First-principles data

| compound | space group | case | method | result |
|---|---|---|---|---|
| Zr5Si2B4N2 | No. 164 | without spin polarization | r2SCAN | volume 12.4 Å³ per atom |
| Zr18CsSe4S12 | No. 65 | - | r2SCAN | magnetic moment 0.00 μB per atom |
| Hf2GeO5 | No. 14 | - | HSE06 | calculated least direct gap 3.58 eV; calculated band gap with spin-orbit coupling 3.57 eV; density 8.29 g/cm³; energy above competing phases 57 meV/atom |
| ordered Mg0.8Cd0.2O | No. 12 | - | r2SCAN | magnetic moment 0.00 μB per atom |
| Sn4Os3O14 (tin osmium oxide) | No. 65 | - | r2SCAN | formation energy -1.49 eV per atom |
| iridium monoboride | No. 187 | - | r2SCAN | formation energy -0.21 eV per atom |
| MnFe3GeTe2Br2 | P3m1 | - | r2SCAN | formation energy -0.45 eV per atom |
| MgCa2Se2F2 | No. 166 | - | r2SCAN | density 3.76 g/cm³; energy above competing phases 113 meV/atom; cohesive energy 4.67 eV/atom |